First-principles data

As measured, LiNbO3 (trigonal, R3c) has a density of 4.64 g/cm³ (X-ray density). Within r2SCAN, monoclinic LN (C2/c, #15) is found to have a cell parameter a of 5.593 Å, a lattice constant b of 8.766 Å, a c of 9.817 Å, a mass density of 4.088 g cm⁻³, an average nearest-neighbor distance of 1.937 Å and a cell angle beta (conventional cell) of 93.41 degrees.
Within MACE-MPA-0 (machine-learned potential), orthorhombic HgAg5ScZr (Amm2, #38) is found to have a polycrystalline shear modulus in the Voigt-Reuss-Hill approximation of 29.62 GPa, a Young's modulus (Voigt–Reuss–Hill average) of 78.92 GPa, a frequency of the highest optical mode at Γ in the computed cell of 157.7 cm^-1, an alloy formation enthalpy from the P-6m2 parent compounds ZrScHg6 and ZrScAg6 of -10.46 meV per atom, a Hill-averaged Poisson ratio of 0.332 and an aggregate compressional wave velocity VP of 3.539 km/s.
orthorhombic NiPtCu4Fe2 (Amm2, #38) was studied in revTPSS, where its density of states within about 0.4 eV of the Fermi energy equals 0.671 states/eV per atom, its spin polarisation in the vicinity of the Fermi level equals -54.23 % and its maximum site-projected spin moment equals 2.940 μB.
Within PBE, a (110)-oriented surface of tetragonal Ni2WTi (P4/mmm, #123) (3.7 Å thick film) is found to have a workfunction of 3.52 eV.
Within PBE0, a (11-20)-oriented surface of rhombohedral Pb5SSe2Te2 (R3m, #160) (4.4 Å thick film) is found to have a calculated bandgap energy of 2.62 eV.
Within BLYP, a neutral S vacancy (site 2 of 2) in Sc2GaAlS6 (R3) (30-atom cell) is found to have a calculated largest spacing between adjacent energy levels near the Fermi level of 1.343 eV and a calculated electronic gap between occupied and empty levels of 1.343 eV.
Within PBEsol, a (111) thin film of dimagnesium silicide (≈15 Å thick, Mg → Pb substitution at the outermost Mg sites) is found to have a workfunction of 3.43 eV.
Experimentally, bulk HfO2 (monoclinic, P21/c) has a band gap of 6.0 eV (approximate). The (010) surface of monoclinic HfO2 (P21/c) (10.3 Å film) was studied in HSE06@PBE, where its calculated bandgap energy equals 3.28 eV.
Within PBE, a neutral O vacancy (site 5 of 5) in CaGe2O5 (P-1) (32-atom cell) is found to have an average outward movement of the atoms coordinating the defect site of -0.094 Å and a displacement d_max of the most displaced host atom of 0.323 Å.
Within rVV10, SnPbGe2F8 (P1) is found to have a mass density of 5.370 g cm⁻³, an average nearest-neighbor distance of 2.053 Å, a cell parameter a of 4.418 Å, a lattice constant b of 5.480 Å, a c of 7.960 Å and a mean bond length at the Sn site for 4-fold coordination of 2.301 Å.
Experiment gives SiC (P63mc) a band gap of 3.2 eV (2H). 2H-carborundum was studied in LAK, where its calculated largest spacing between adjacent energy levels near the Fermi level equals 3.151 eV and its calculated electronic gap between occupied and empty levels equals 3.151 eV.
A neutral O vacancy (site 1 of 2) in LaAlO3 (Imma) (40-atom cell, from the pure elements) was studied in PBE+D3(BJ) (remark: doubtful: it includes the strain energy of another functional's geometry), where its defect formation enthalpy ΔHf equals 6.38 eV.
Within PBEsol, cubic Mo2WTa (Fm-3m, #225) is found to have a density of states within about 0.2 eV of the Fermi energy of 0.462 states/eV per atom and a ⟨vF⟩ of 7.222 10⁵ m/s.
A sheet of Hf3ZrN4Cl4 (Cm) (1 layer) was studied in SevenNet-l3i5+D3(BJ) (machine-learned potential), where its energy of cleavage equals 0.33 J m⁻².
Within PW91, InBi (F-43m) (remark: doubtful) is found to have a density of states within about 0.2 eV of the Fermi energy of 0.100 states/eV per atom.
hexagonal Mo3Ta2C5 (P-6m2, #187) was studied in PBEsol, where its cell parameter a equals 2.940 Å and its c equals 14.18 Å.